Simulation summary

ordered CdS0.75Se0.25 (R3m), N_S (site 3 of 3), 1 of 12 replaced by PBE (remark: doubtful) -> total spin magnetic moment of the cell 0.456 Bohr magnetons, maximum local spin moment 0.067 Bohr magnetons
β-silicon nitride, neutral V_Si, 28-atom supercell by TPSS -> total spin magnetic moment of the cell 4 Bohr magnetons, maximum local spin moment 0.677 Bohr magnetons
2H-tungsten diselenide, neutral H_i, (0001)-oriented, in-plane biaxial strain of +0.8%, supercell size 24 atoms by SCAN (remark: doubtful) -> total spin magnetic moment of the cell 0.013 Bohr magnetons, maximum local spin moment 0.003 Bohr magnetons
rock-salt nickel oxide, Al_Ni, Al doping level: 25% by LDA (remark: not the ground state; doubtful) -> total spin magnetic moment of the cell 0.000 Bohr magnetons, maximum local spin moment 0.000 Bohr magnetons
rhombohedral indium oxide, Hg_In, 1 of 12 replaced by r²SCAN -> total spin magnetic moment of the cell 1 Bohr magnetons, maximum local spin moment 0.138 Bohr magnetons
LiOH (P4/nmm), Mn substituting for Li, under -1% of biaxial strain in the (001) plane, 1 in 8 by PBE -> total spin magnetic moment of the cell 4.031 Bohr magnetons, maximum local spin moment 4.150 Bohr magnetons
ordered W0.5Mo0.5O3 (P4/n), N_O (next to 1 Mo), 1 of 24 replaced by LAK -> total spin magnetic moment of the cell 1 Bohr magnetons, maximum local spin moment 0.500 Bohr magnetons
ordered Mg0.5Zn0.5F2 (Cmmm), neutral H_i, -2% biaxial strain in the (001) plane ({001} in the parent tetragonal cell), 24-atom supercell by optB86b-vdW -> total spin magnetic moment of the cell 1 Bohr magnetons, maximum local spin moment 0.337 Bohr magnetons
W2Se3Te (P3m1), Sb substituting for Te, 1 in 4 by PBE+D3(BJ) (remark: doubtful: the moment doesn't fit the electron count, so bands are partly filled on this k-mesh) -> total spin magnetic moment of the cell 0.618 Bohr magnetons, maximum local spin moment 0.071 Bohr magnetons
2H-chromium diselenide, neutral V_Cr, (0001)-oriented, in-plane biaxial strain of +1%, supercell size 24 atoms by LDA (remark: doubtful: the moment doesn't fit the electron count, so bands are partly filled on this k-mesh) -> total spin magnetic moment of the cell 2.908 Bohr magnetons, maximum local spin moment 1.015 Bohr magnetons
zinc-blende gallium phosphide, Si_Ga, Si doping level: 12.5% by HSE06 (remark: doubtful) -> total spin magnetic moment of the cell 0.000 Bohr magnetons, maximum local spin moment 0.000 Bohr magnetons
cesium aluminate (Fd-3m), N_O, 1 of 16 replaced by PBE -> total spin magnetic moment of the cell 1 Bohr magnetons, maximum local spin moment 0.882 Bohr magnetons
Mo2SSe3 (P3m1), neutral Mo vacancy (next to 3 S and 3 Se), 24-atom cell by rev-vdW-DF2 (remark: doubtful) -> total spin magnetic moment of the cell 0.352 Bohr magnetons, maximum local spin moment 0.064 Bohr magnetons
CaCuF4 (I4/mcm), S_F, 1 of 16 replaced by LDA+U (remark: doubtful) -> total spin magnetic moment of the cell 1 Bohr magnetons, maximum local spin moment 0.824 Bohr magnetons
xenotime-type lutetium phosphate, neutral V_Lu, 36-atom supercell by PBEsol -> total spin magnetic moment of the cell 3 Bohr magnetons, maximum local spin moment 0.310 Bohr magnetons
ordered Mg0.6Zn0.4O (R-3m), Ag_Mg (site 1 of 2), 1 of 12 replaced by PBE+U+D3 -> total spin magnetic moment of the cell 1 Bohr magnetons, maximum local spin moment 0.358 Bohr magnetons
InAl2N3 (Cmc2_1), Hg_In, 1 of 6 replaced by LDA -> total spin magnetic moment of the cell 1 Bohr magnetons, maximum local spin moment 0.328 Bohr magnetons
beta-silicon carbide, Bi_Si, 1 of 16 replaced by r²SCAN (remark: doubtful) -> total spin magnetic moment of the cell 0.081 Bohr magnetons, maximum local spin moment 0.002 Bohr magnetons
Cd3HgZn2Se6 (P3m1), neutral V_Cd (site 3 of 3), 36-atom supercell by r²SCAN (remark: doubtful: the moment doesn't fit the electron count, so bands are partly filled on this k-mesh) -> total spin magnetic moment of the cell 0.739 Bohr magnetons, maximum local spin moment 0.133 Bohr magnetons
NaBiAsBr (R3m), neutral V_Bi, 28-atom supercell by r2SCAN+D3(BJ) (remark: doubtful: the moment doesn't fit the electron count, so bands are partly filled on this k-mesh) -> total spin magnetic moment of the cell 2.899 Bohr magnetons, maximum local spin moment 0.352 Bohr magnetons
ordered In1.5Ga0.5O3 (R3), Cd_Ga, 1 of 4 replaced by revTPSS -> total spin magnetic moment of the cell 1 Bohr magnetons, maximum local spin moment 0.104 Bohr magnetons
Ge2SiN4 (Cc), neutral V_Si, 28-atom supercell by LDA -> total spin magnetic moment of the cell 4 Bohr magnetons, maximum local spin moment 0.747 Bohr magnetons
TiSiC2 (P3m1), In_Si (site 3 of 3), In doping level: 16.7% by r²SCAN (remark: doubtful) -> total spin magnetic moment of the cell 0.306 Bohr magnetons, maximum local spin moment 0.157 Bohr magnetons
GeSi2 (P-1), neutral V_Ge (next to 2 Ge and 2 Si), 24-atom supercell by PBE (remark: doubtful) -> total spin magnetic moment of the cell 0.104 Bohr magnetons, maximum local spin moment 0.014 Bohr magnetons
As2Se3, neutral As vacancy (3-fold site) in a sheet, 30-atom cell by PBE (remark: doubtful) -> total spin magnetic moment of the cell 0.456 Bohr magnetons, maximum local spin moment 0.118 Bohr magnetons
W3MoS7Se (P3m1), Sb_Se, 1 of 4 replaced by PBE (remark: doubtful: the moment doesn't fit the electron count, so bands are partly filled on this k-mesh) -> total spin magnetic moment of the cell 0.618 Bohr magnetons, maximum local spin moment 0.150 Bohr magnetons
hexagonal tungsten disilicide, Mn_W, 1 of 9 replaced by optB88-vdW (remark: doubtful) -> total spin magnetic moment of the cell 1.001 Bohr magnetons, maximum local spin moment 1.048 Bohr magnetons
ZnTlGaO4 (R3m), Au substituting for Zn, 1 in 4 by PBE (remark: doubtful) -> total spin magnetic moment of the cell 0.408 Bohr magnetons, maximum local spin moment 0.183 Bohr magnetons
CsRbGeF6 (F-43m), neutral V_Cs, 36-atom supercell by PBEsol -> total spin magnetic moment of the cell 1 Bohr magnetons, maximum local spin moment 0.048 Bohr magnetons
ordered Ge1.5Si1.5N4 (R3), B_Si, 1 of 6 replaced by PBEsol (remark: doubtful) -> total spin magnetic moment of the cell 0.000 Bohr magnetons, maximum local spin moment 0.000 Bohr magnetons
theta-alumina (C2/m), neutral V_Al (6-fold site), 30-atom supercell by SCAN -> total spin magnetic moment of the cell 3 Bohr magnetons, maximum local spin moment 0.538 Bohr magnetons
novgorodovaite (CaCH2O3Cl), neutral Cl_Ca, 32-atom supercell by PBEsol (remark: doubtful) -> total spin magnetic moment of the cell 0.333 Bohr magnetons, maximum local spin moment 0.088 Bohr magnetons